1. OH-terminated amorphous SiO₂ (4.1 OH nm⁻²), full inhibitor layer of pyrrole (bound by pyrrole + OH* → C4H4N* + H2O), grafting density 2.8 molecules/nm², 1.45 nm² simulation cell: ωB97M-V//r²SCAN+rVV10 (remark: r2SCAN+rVV10 missed its lab check on layers' densities and losses; one patch of a glass that a learned potential made; the full layer is unfavourable at 200 °C and 100 Pa; the slab has a lower form; this layer may not form) mean reaction energy, ΔE_rxn, per molecule 0.45 eV, ΔE_rxn for re-adsorbing the most weakly bound molecule 0.68 eV
2. amorphous InGaZnO4 (cooled at 3 K/ps), O atom (bonded to 2 Ga and 1 Zn; 2.18 Å from the defect) at interstitial H (charge +1; as a hydroxyl; nearest metals Zn at 2.4 Å, In at 2.7 Å, Zn at 2.9 Å, Ga at 3.0 Å and Zn at 3.0 Å): HSE06 on r²SCAN geometries (remark: such values missed their lab check; a learned potential made the glass; includes a lasting rearrangement of the glass) ¹⁷O quadrupole coupling C_Q (eQV_zz/h) -4.80 MHz